When a neutral missing O atom in ZrAs2O7 [P21/c, #14] (O-rich regime) is calculated with r²SCAN, the energy of formation is 2.36 eV. When a neutral O vacancy in PbBAsO5 [P31] (O-rich) is calculated with r²SCAN, the energy of formation is 1.81 eV.